DFT results

At the r2SCAN level, TiAg<sub>7</sub> (No. 225) shows a formation energy of 0.12 eV/atom. At the r2SCAN+rVV10 level, Bi2Cu2O5 (Ibam) shows a volume of 13.3 Å³/atom. At the r2SCAN level, BaLa2O4 (P2/m) shows a magnetic moment of 0.00 μB/atom. According to r2SCAN+U, CuCoScF<sub>7</sub> (No. 36) has a magnetic moment of 0.00 μB/atom. According to HSE06, Lu<sub>3</sub>MgZrN<sub>5</sub> (No. 8) has a theoretical least direct gap of 1.99 eV. According to HSE06, LiNi<sub>2</sub>O(PO<sub>4</sub>) (No. 109) has a mean altermagnetic splitting in HSE06 of 0.097 eV. At the r2SCAN+U level, TiVSiO5 (C2/c) shows a formation energy of -2.97 eV/atom. According to r2SCAN+rVV10, Li2HgTe2 (I-42d) has a density of 5.49 g/cm³, an energy above competing phases of 105 meV/atom and a cohesive energy of 2.46 eV/atom. At the r2SCAN+rVV10 level, PtTiF<sub>7</sub> (No. 139) shows a theoretical band gap of 0.08 eV. According to r2SCAN, HfO (C2/m) (no spin) has a formation energy of -2.82 eV/atom. According to r2SCAN, Mn<sub>2</sub>Ga<sub>5</sub> (No. 127) has a gain of a non-collinear order over the lowest collinear one of 46.5 meV per magnetic atom, a gain of a non-collinear order with the crystal held of 34.1 meV per magnetic atom, a gain of a non-coplanar order over the lowest flat or collinear one of 0.0 meV per magnetic atom, a gain of the lowest order found, collinear or not, over the try's own of 46.5 meV per magnetic atom, an angle between the nearest spins that lie on no one line of 84 ° and a lead of the lowest order, collinear or not, over parallel spins of 47 meV per magnetic atom. At the r2SCAN+U, by a search for non-collinear orders level, Fe<sub>2</sub>WO<sub>6</sub> (No. 36) shows a net moment with spins free to turn of 0.00 μB per formula unit. According to r2SCAN, MnFeGe (No. 164) has a bulk modulus of 96 GPa. According to r2SCAN+U+rVV10, CoSbF<sub>6</sub> (No. 148) has a density of 4.56 g/cm³ and an energy above competing phases of 39 meV/atom. According to r2SCAN+rVV10, Ag<sub>2</sub>AlIO<sub>6</sub> (No. 225) has a magnetic moment of 0.00 μB/atom. At the r2SCAN+U level, Co<sub>2</sub>InAlO<sub>6</sub> (No. 146) shows a formation energy of -1.84 eV/atom. According to r2SCAN+rVV10, MgTeO<sub>3</sub> (magnesium tellurite) (No. 163) has a bulk modulus of 40 GPa. According to r2SCAN+U, CaAgCoF<sub>6</sub> (No. 19) has a magnetic moment of 0.00 μB/atom. According to r2SCAN, RbTiCdAs2 (I-4m2) has a volume of 27.3 Å³/atom. According to r2SCAN+rVV10, Ir<sub>2</sub>VO<sub>7</sub> (No. 14) has a formation energy of -1.45 eV/atom. According to r2SCAN, Li<sub>2</sub>SrCr<sub>2</sub>Se<sub>5</sub> (No. 2) has a density of 4.63 g/cm³, an energy above competing phases of 32 meV/atom and a cohesive energy of 3.79 eV/atom. At the r2SCAN level, a (3-2-12) slab of KFeO<sub>2</sub> (potassium ferrite) (No. 146) (remark: perhaps lowered by a distortion) shows a surface energy of 0.72 J/m2. At the r2SCAN+U level, Cs<sub>2</sub>BiCu<sub>3</sub>F<sub>11</sub> (No. 8) shows a magnetic moment of 0.00 μB/atom. At the r2SCAN+rVV10 level, Ni2SeS (R-3m) shows a density of 6.38 g/cm³, an energy above competing phases of 52 meV/atom, a cohesive energy of 4.28 eV/atom and a states at Fermi level of 0.13 per eV per atom.